Computed values

| Crystal | Symmetry | System | Functional | Remark | Result |
|---|---|---|---|---|---|
| C on Si's site near the interface of SiO2 on 4H-SiC(1-100) | - | 2.0 Å into the 4H-SiC from interface 1, at a site bonded to 4 C | TASK | one site in one model; one charge is only metastable; includes a wider rearrangement of the stack; the same calculation in HSE06 missed its lab check | thermodynamic transition level ε(+2/+1) relative to the 4H-SiC valence band maximum -1.76 eV |
| Cl loss from HfF3Cl⁺ to give HfF3⁺ in the gas phase | - | - | ωB97M-V//ωB97X-D3(BJ) | not checked against measurements | ΔE of dissociation at 0 K 1.27 eV |
| gas-phase reaction e + CI → I⁺ + C + 2e | - | - | ωB97M-V//ωB97X-D3(BJ) | not checked against measurements | thermodynamic threshold energy at 0 K 12.88 eV |
| (3 NH2 + 1 NH3) per 4 top Al atoms on AlN(0001) | - | reaction N-H* + Hf(MeCp)2Me2 → N-Hf(MeCp)2Me* + CH4 (with that N pulled off the surface in the product's settled form, so that the unit has no bond to the surface; Hf(MeCp)2Me2 = dimethylbis(methylcyclopentadienyl)hafnium), lateral cell area: 1.00 nm² | optB88-vdW//r2SCAN+rVV10 | r2SCAN+rVV10 missed its lab check on barriers; the polar slab has an unscreened field; the saddle covers only part of the step | surface reaction barrier starting from the adsorbed state 2.14 eV; transition-state energy relative to the separated reactants 1.20 eV |
| isolated neutral Cl–Bi diatomic system | - | lowest electronic state located, positive if the negative end points away from Bi | scalar-relativistic r2SCAN | - | dipole moment μ at an interatomic distance of 1.3 Å -2.15 D; dipole moment μ at an interatomic distance of 1.4 Å -2.25 D; dipole moment μ at an interatomic distance of 1.5 Å -2.11 D; dipole moment μ at an interatomic distance of 1.6 Å -1.79 D; dipole moment μ at an interatomic distance of 1.8 Å -0.84 D; dipole moment μ at an interatomic distance of 2 Å 0.30 D |
| gas-phase reaction SiCl3(OMe) → SiCl2(OMe) + Cl | - | - | ωB97M-V//PBE0-D3(BJ) | - | ΔH_diss(298 K) of the bond 477.2 kJ/mol; Gibbs free energy of reaction at 298 K and 1 bar 433 kJ/mol; Gibbs free energy of reaction at 500 K and 1 bar 402 kJ/mol; Gibbs free energy of reaction at 700 K and 1 bar 372 kJ/mol |
| free-standing Hf0.5Zr0.5O2 slab (parent phase: antipolar orthorhombic Pbca, orientation: (211), cation layers: 5) | - | orientation given in the axes of a 10.0 × 5.2 × 5.1 Å cell, Hf planes alternating with Zr planes, 8 H2O per surface, in-plane cell area 90 Å² | r2SCAN on r2SCAN+rVV10 geometries | not checked against measurements; some molecules are loosely bound and turn easily; sensitive to the arrangement of H | absolute difference in E_vac between the top and bottom surfaces 0.23 eV |
| O vacancy near the interface of SiO2 on Si-strained Si0.75Ge0.25(001) | - | a-SiO2 side, 2.1 Å from interface 2, site with 2 Si nearest neighbors | HSE06 | one site in one model | net spin moment of the cell at charge +2 0.00 μ_B; minimum Si–Si distance across the vacancy (q = +2) 5.74 Å |
| gas-phase dissociative ionization e⁻ + BBr3(NCMe) → BBr3 + MeCN⁺ + 2 e⁻ | - | NCMe: acetonitrile | ωB97M-V//ωB97X-D3(BJ) | not checked against measurements | thermodynamic threshold energy at 0 K 12.32 eV |
| a-Si3N4 surface bearing 4.3 NH2 groups and 4.3 NH groups per nm² | - | reaction NH2* + BuSH → SBu* + NH3 (BuSH = butanethiol), 1.16 nm² slab cell, gas phase at 10 Pa | transition-state theory on optB88-vdW//r2SCAN+rVV10 | r2SCAN+rVV10 missed its lab check on sticking probabilities; its edge-sharing tetrahedra may be unusually reactive; one patch of a glass that a learned potential made; the slab has a lower form | Arrhenius activation energy of the reaction from the adsorbed state at 250 °C 1.07 eV; log10 k_fwd (k_fwd in s⁻¹, adsorbed reactant) at 250 °C 1.2; log10 kr (reverse reaction, kr in s⁻¹) at 250 °C 1.2; log10 of the reactive sticking probability at 250 °C -8.7 |
| clean Si(001)-(2×1) apart from the reaction site | - | reaction SiH2Cl* → SiHCl* + H* (decomposition of an adsorbed fragment; the group's H moves to a surface Si atom that is three or more bonds from its site, and its Si atom bonds to a surface Si atom that is two bonds from its site) at the two atoms of one dimer (Si-SiH2Cl and Si-Cl), 2.36 nm² slab cell | r2SCAN+rVV10 | not checked against measurements; a bare dimer is flat rather than buckled in some state | E_rxn -0.67 eV; ΔE to the best-site product found -0.89 eV |
| non-crystalline Al2SiO5 | - | reaction Al-O + H2O → Al-OH + H-O of one molecule with one Al-O bond, averaged over 3 representative bonds | r2SCAN on r2SCAN+rVV10 geometries | the same calculation in r2SCAN+rVV10 missed its lab check on reaction energies; a learned potential made the glass; the search is unsure in glasses with a metal; at some sites the attacked bond doesn't fully break | ΔrE relative to the infinitely separated molecule and glass, negative if exoergic 0.70 eV |
| F-terminated amorphous SiO2 (4.1 F nm⁻²) | - | reaction F* + HfCl4 → Cl* + HfFCl3, 1.45 nm² slab cell, gas phase at 10 Pa | transition-state theory on rev-vdW-DF2//r2SCAN+rVV10 | this method missed its lab check on sticking probabilities; an unconfirmed saddle; one patch of a glass that a learned potential made; the slab has a lower form; with estimated vibrations | Arrhenius activation energy of the reaction from the adsorbed state at 250 °C 0.96 eV; log10 k_fwd (k_fwd in s⁻¹, adsorbed reactant) at 250 °C 3.0; log10 kr (reverse reaction, kr in s⁻¹) at 250 °C 7.3; log10 of the reactive sticking probability at 250 °C -10.2 |
| baddeleyite (ZrO2) | - | Nb dopant on a Zr site, ground-state configuration in each charge state | HSE06 | not checked against measurements | change in charged-state formation energy at EF = VBM, q = +1, hydrostatic ΔV/V = -1.5% -83 meV; change in charged-state formation energy at EF = VBM, q = +1, hydrostatic ΔV/V = +1.5% 64 meV; formation enthalpy change of the defect in charge state +1 with -2% equibiaxial strain in the (001) plane, Fermi energy at the valence-band edge -284 meV; formation enthalpy change of the defect in charge state +1 with +2% equibiaxial strain in the (001) plane, Fermi energy at the valence-band edge 182 meV; formation energy relative to the unstrained crystal at -1% strain under [100] uniaxial stress, charge +1, Fermi energy at the valence band edge -60 meV; formation energy relative to the unstrained crystal at +1% strain under [100] uniaxial stress, charge +1, Fermi energy at the valence band edge 58 meV |
| isolated neutral Ti–Ir diatomic system | - | lowest of the calculated electronic states | scalar-relativistic r2SCAN | - | E_HOMO at R = 0.7 Å -3.18 eV; E_HOMO at R = 0.8 Å -2.91 eV; E_HOMO at R = 0.9 Å -2.97 eV; E_HOMO at R = 1 Å -3.06 eV; E_HOMO at R = 1.1 Å -3.10 eV; E_HOMO at R = 1.2 Å -3.06 eV |
| cleavage of the YH(OH)–H bond in gas-phase YH2(OH) | - | - | B2GP-PLYP-D3(BJ)//ωB97X-D3(BJ) | not checked against measurements | D_0 2.91 eV |
| non-crystalline In2O3 | - | reaction In-O + H2O → In-OH + H-O of one molecule with one In-O bond, one bond selected for low ETS, r = 2.02 Å, CN(attacked In) = 6 O, CN(leaving O) = 3 In, θ(In–O–In) = 98° and 138° relative to the bond | transition-state theory on r2SCAN+rVV10 | not checked against measurements; a learned potential made the glass; other bonds change too; rough, as the saddle's unstable mode wasn't resolved; the attacked bond doesn't fully break; no tunnelling or back reaction | log10 prefactor (s⁻¹, incl. ZPE term, 25 °C) 12.5; log10 prefactor (s⁻¹, incl. ZPE term, 400 °C) 12.9; log10 prefactor (s⁻¹, incl. ZPE term, 900 °C) 13.1 |
| amorphous 2:2:1 indium-gallium-zinc oxide | - | O atom (bonded to 1 In, 1 Ga and 1 Zn at 1.86 to 2.09 Å), defect-free quenched configuration #6 | r2SCAN | such values missed their lab check; a learned potential made the glass | ¹⁷O QCC (C_Q) 2.88 MHz; quadrupolar asymmetry parameter ηQ 0.57 |
| the gas-phase dissociation WCl(OH)⁻ → WCl⁻ + OH | - | - | ωB97M-V//ωB97X-D3(BJ) | not checked against measurements | ΔE of dissociation at 0 K 4.74 eV |
| HfN | Fm-3m | in tension along [100], other stresses relaxed | r2SCAN | past the first instability in r2SCAN | smallest hafnium–nitrogen separation at maximum stress between atoms that were neighbours at zero strain 2.23 Å; maximum Hf–N bond length at peak stress (bonds as defined in the unstrained crystal) 2.51 Å |
| SiI4/hydroxylated α-Al2O3(0001), bridging OH density 15.3 nm⁻² | - | 0.73 intact molecules per nm² | r2SCAN+rVV10 | - | deformation energy of the surface 0.01 eV; distortion energy of the adsorbate, E_dist,ads 0.00 eV; adsorbate-surface interaction energy E_int at the adsorbed geometry -0.62 eV; dispersion component of the adsorption energy from the nonlocal correlation functional -0.42 eV; adsorption-induced change in zero-point energy 0.01 eV; highest harmonic wavenumber of the adsorbate 405 cm⁻¹ |
| otherwise H-covered 4H-SiC(0001) with bilayer steps | - | reaction C2H4(g) → C2H4* (addition to dangling bonds; one C atom bonds to the bare site) at a bare C atom at a step's edge, a neighbouring C bears H, 2.62 nm² cell | ωB97M-V//r2SCAN+rVV10 | not checked against measurements | adsorption energy before reaction (negative if bound) -0.30 eV; reaction energy relative to the separated reactants -0.56 eV |
| amorphous InGaZnO4 (a-InGaZnO4) | - | Ga atom (bonded to 4 O; to 5 O without the defect; 2.24 Å from the defect) at an O vacancy (charge +2; the missing O was bonded to 3 In and 1 Ga; nearest metals In at 2.2 Å, Ga at 2.2 Å, In at 2.4 Å, In at 2.9 Å and Zn at 3.5 Å) | r2SCAN | not checked against measurements; a learned potential made the glass; without the cell's charged background, about 0.2 eV higher per unit of positive charge; with the core hole its sign may differ | Ga 1s XPS binding energy shift (initial-state approximation) referenced to the mean of all Ga sites in the defect-free film -0.15 eV; initial-state gallium 1s core-electron binding energy minus that of the same atom without the defect 0.17 eV |
| polar orthorhombic (Pca21) HfO2 with Sc on 6.25% of the cation sites and W on 3.12% of the cation sites | - | σ = 0, single SQS configuration, Hf29Sc2WO64 | r2SCAN | not checked against measurements | a-axis lattice constant 5.245 Å; lattice parameter b 5.021 Å; unit-cell edge c 5.055 Å |
| O-site vacancy in 1:5 In:Ga amorphous oxide (cation atomic ratio) | - | 180-atom model no. 4 | HSE06 (relaxed in HSE06) + transition-state theory with r2SCAN prefactors | a learned potential made the glass; not checked against measurements; corrected for the glass's own relaxation | diffusion activation energy of the defect (charge state +2, 100–400 °C) 1.22 eV; log10 D0 (cm²/s), q = +2, 100–400 °C -0.8 |
| the gas-phase ion-pair formation e⁻ + Ru(PH3) → Ru⁻ + PH3⁺ + e⁻ | - | - | PBE0-D3(BJ)//ωB97X-D3(BJ) | not checked against measurements; a species has a lower, rearranged form; an atom's spin-orbit lowering may be too small | thermodynamic threshold energy at 0 K 10.03 eV |
| borophosphosilicate glass with three B and two P to 14 Si (modelled as Si28B6P4O75) | - | reaction Si-O + H2 → Si-H + H-O of one molecule with one Si-O bond, at one 1.62 Å bond picked for a low product, with the attacked Si bonded to 4 O, and the leaving O to 1 B and 1 Si at an angle of 121° to the bond | r2SCAN on r2SCAN+rVV10 geometries | barely checked against measurements; the glass is a bond-switching model; other bonds change too; probably about 0.2 eV too low, to judge by coupled cluster on molecules; includes a lasting rearrangement of the glass | saddle-point energy (isolated molecule + pristine glass taken as zero) 2.41 eV |
| isolated neutral Be–Ar diatomic system | - | spin treatment: unrestricted, state: lowest found | scalar-relativistic r2SCAN | - | 2M_S at R = 2.2 Å 0.00; 2M_S at R = 2.4 Å 0.00; 2M_S at R = 2.6 Å 0.00; 2M_S at R = 2.8 Å 0.00; 2M_S at R = 3 Å 0.00; 2M_S at R = 3.25 Å 0.00 |
| the gas-phase reaction Hf(nPr)Cl3 → HfHCl3 + propene | - | - | r2SCAN-D4//PBE0-D3(BJ) | not checked against measurements; the saddle lies below the separated products | ΔH‡ (298 K), one step 111.9 kJ/mol |
| Mo(CO)6 on monoclinic HfO2(001) after fluorination to 7.6 bridging F per square nanometre | - | 0.95 intact molecules per nm² | r2SCAN+rVV10 | one of several forms of this termination; the surface is metastable, as it has a lower form | shortest O(adsorbate)-Hf(surface) bond length 2.50 Å; largest Mo-C bond length change upon adsorption -0.026 Å; largest C-O bond length change upon adsorption 0.011 Å |
| ligand substitution [Ru(H2O)6]³⁺ + C2H4NO2⁻ → [Ru(C2H4NO2)(H2O)4]²⁺ + 2 H2O in water | - | ligand, in any protonation state: acetohydroxamate | LC-ωPBE-D3(BJ)/SMD//B3LYP-D4 with no outer waters | the same calculation in ωB97M-V/SMD missed its lab check; the method's mean absolute error on like measurements is 8.8 log units | log K for binding at 25 °C 33.1 |
| O2* → 2 O* on the Si-terminated (112) surface of tetragonal MoSi2 with 7.3 preadsorbed O atoms per nm² | - | simulation cell of 1.24 nm² in the surface plane | RPBE//rev-vdW-DF2 | the layer has a lower arrangement that the search missed; the surface itself rearranges; counts from the reactant's rearranged layer; the top may be too high, as its layer is in a higher form than the reactant's; may include a further rebuilding of the surface; any barrier to entering the layer is left out | transition-state energy referenced to the vapour-phase reactant -2.29 eV |